Within HSE06, monoclinic ordered Ga0.5Al0.375In0.125As0.75Sb0.25 [Cm, No. 8] (+2.4% [100] uniaxial strain) is found to have a calculated E_gap of 0.93 eV. Experimentally, unstrained Cu2ZnGeS4 (stannite, I-42m) has a band gap of 2.25 eV (300 K, direct). stannite-type Cu2ZnGeS4 (+1% [001] uniaxial strain) was studied in HSE06, where its calculated E_gap equals 1.79 eV.